Computed values

B2 LuAu (Pm-3m), +3% biaxial strain in the (001) plane, other dimensions held | DFT-PBEsol | mean distance to the closest neighbouring atom: 3.073 angstrom | shortest Au nearest-neighbour distance: 3.073 angstrom | maximum first-shell Au–neighbour separation r_max: 3.073 angstrom
V2C (P-3m1), on the lattice of Nb2C | DFT-PBEsol | mean distance to the closest neighbouring atom: 2.056 angstrom | average V-site bond length (3 nearest neighbors): 2.056 angstrom
VCu3Se4 (I-43m) | DFT (r2SCAN) | mean distance to the closest neighbouring atom: 2.458 angstrom | unit-cell parameter a: 6.605 angstrom | average Cu-site bond length (4 nearest neighbors): 2.725 angstrom
CaTl (Pm-3m), on the lattice of CaHg | DFT-PBEsol | mean distance to the closest neighbouring atom: 3.220 angstrom | average Tl-site bond length (8 nearest neighbors): 3.220 angstrom
cubic HgTe, on the lattice of CdTe | DFT-PBEsol | mean distance to the closest neighbouring atom: 2.812 angstrom | average Hg-site bond length (4 nearest neighbors): 2.812 angstrom
Al2GaP3 (I-4m2), on the lattice of GaAl2As3 | DFT-PBEsol | mean distance to the closest neighbouring atom: 2.457 angstrom | average P-site bond length (4 nearest neighbors): 2.458 angstrom
β-Li3N (P63/mmc), +3% uniaxial strain along [1-100], other dimensions held | DFT-PBEsol | mean distance to the closest neighbouring atom: 2.042 angstrom | shortest N nearest-neighbour distance: 2.038 angstrom | maximum first-shell N–neighbour separation r_max: 2.416 angstrom
HfNiGe (F-43m), on the lattice of TiNiGe | DFT-PBEsol | mean distance to the closest neighbouring atom: 2.421 angstrom | average Hf-site bond length (4 nearest neighbors): 2.421 angstrom
Y2C (R-3m), +4.5% biaxial strain in the (0001) plane, other dimensions held | DFT-PBEsol | mean distance to the closest neighbouring atom: 2.518 angstrom | shortest Y nearest-neighbour distance: 2.518 angstrom | maximum first-shell Y–neighbour separation r_max: 2.518 angstrom
ordered Ga0.5Al0.5P (P-4m2), +2% biaxial strain in the (001) plane, other dimensions held | DFT-PBEsol | mean distance to the closest neighbouring atom: 2.392 angstrom | shortest Ga nearest-neighbour distance: 2.393 angstrom | maximum first-shell Ga–neighbour separation r_max: 2.393 angstrom
AlCu (P63/mmc), on the lattice of AgAl | DFT-PBEsol | mean distance to the closest neighbouring atom: 2.769 angstrom | average Cu-site bond length (12 nearest neighbors): 2.847 angstrom
HfMoC2 (P-3m1), on the lattice of MoVC2 | DFT-PBEsol | mean distance to the closest neighbouring atom: 2.117 angstrom | average Hf-site bond length (6 nearest neighbors): 2.202 angstrom
RbO2 (I4/mmm) | DFT-PBEsol (remark: doubtful) | mean distance to the closest neighbouring atom: 1.805 angstrom | c: 6.809 angstrom; vs expt.: a = 4.24, c = 7.03 Å (tetragonal CaC2 type)
Hg2SeTe (P-4m2), on the lattice of Cd2SeTe | DFT-PBEsol | mean distance to the closest neighbouring atom: 2.698 angstrom | average Hg-site bond length (4 nearest neighbors): 2.726 angstrom
HfB (Fm-3m), on the lattice of HfC | DFT-PBEsol | mean distance to the closest neighbouring atom: 2.305 angstrom | average B-site bond length (6 nearest neighbors): 2.305 angstrom
magnesite (MgCO3) (R-3c), +1.6% biaxial strain in the (10-10) plane, other dimensions held | DFT-PBEsol | mean distance to the closest neighbouring atom: 1.458 angstrom | shortest C nearest-neighbour distance: 1.295 angstrom | maximum first-shell C–neighbour separation r_max: 1.296 angstrom
antifluorite Mg2Ge (Fm-3m), on the lattice of Mg2Si | DFT-PBEsol | mean distance to the closest neighbouring atom: 2.738 angstrom | average Ge-site bond length (8 nearest neighbors): 2.738 angstrom
CaC2-I, +1.5% uniaxial strain along [110], other dimensions held | DFT (r2SCAN) | mean distance to the closest neighbouring atom: 1.695 angstrom | shortest Ca nearest-neighbour distance: 2.576 angstrom | maximum first-shell Ca–neighbour separation r_max: 2.849 angstrom
InSe (Fm-3m), on the lattice of InTe | DFT-PBEsol | mean distance to the closest neighbouring atom: 3.079 angstrom | average Se-site bond length (6 nearest neighbors): 3.079 angstrom
antifluorite Li2Te, +2.4% uniaxial strain along [111], other dimensions held | DFT-PBEsol | mean distance to the closest neighbouring atom: 2.805 angstrom | shortest Li nearest-neighbour distance: 2.805 angstrom | maximum first-shell Li–neighbour separation r_max: 2.844 angstrom
GaBP2 (R3m), +3% biaxial strain in the (0001) plane, other dimensions held | PBE+D3(BJ) | mean distance to the closest neighbouring atom: 2.096 angstrom | shortest B nearest-neighbour distance: 1.962 angstrom | maximum first-shell B–neighbour separation r_max: 2.172 angstrom
CuAl2 (P4/mmm), on the lattice of IrAl2 | DFT-PBEsol | mean distance to the closest neighbouring atom: 2.544 angstrom | average Cu-site bond length (10 nearest neighbors): 2.594 angstrom
AlIn2As2Sb (I-4m2), on the lattice of In2GaAs2Sb | DFT (r2SCAN) | mean distance to the closest neighbouring atom: 2.609 angstrom | average Al-site bond length (4 nearest neighbors): 2.517 angstrom
CdGeP2 (I-42d), on the lattice of ZnGeP2 | DFT-PBEsol | mean distance to the closest neighbouring atom: 2.298 angstrom | average Cd-site bond length (4 nearest neighbors): 2.432 angstrom
2H-Si, +0.75% shear strain between [1-100] and [11-20] | DFT-PBEsol | mean distance to the closest neighbouring atom: 2.344 angstrom | shortest Si nearest-neighbour distance: 2.344 angstrom | maximum first-shell Si–neighbour separation r_max: 2.365 angstrom
MoTiSiC (P63mc), on the lattice of TiMoAlC | DFT-PBEsol | mean distance to the closest neighbouring atom: 2.271 angstrom | average Si-site bond length (12 nearest neighbors): 2.882 angstrom
TiNaO2 (R-3m), on the lattice of NaScO2 | DFT-PBEsol | mean distance to the closest neighbouring atom: 2.193 angstrom | average Ti-site bond length (6 nearest neighbors): 2.107 angstrom
TlYTe2 (R-3m), on the lattice of KYTe2 | DFT-PBEsol | mean distance to the closest neighbouring atom: 3.174 angstrom | average Tl-site bond length (6 nearest neighbors): 3.438 angstrom
RbH (Fm-3m), on the lattice of CsH | DFT-PBEsol | mean distance to the closest neighbouring atom: 3.123 angstrom | average Rb-site bond length (6 nearest neighbors): 3.123 angstrom
PdMgSb (F-43m), on the lattice of MgNiSb | DFT-PBEsol | mean distance to the closest neighbouring atom: 2.604 angstrom | average Pd-site bond length (8 nearest neighbors): 2.604 angstrom
Ti2CuAg (P3m1), on the lattice of AgCuAl2 | DFT (r2SCAN) | mean distance to the closest neighbouring atom: 2.646 angstrom | average Ti-site bond length (12 nearest neighbors): 2.783 angstrom
InGaN2 (P3m1), on the lattice of InAlN2 | DFT-PBEsol | mean distance to the closest neighbouring atom: 1.970 angstrom | average Ga-site bond length (4 nearest neighbors): 1.972 angstrom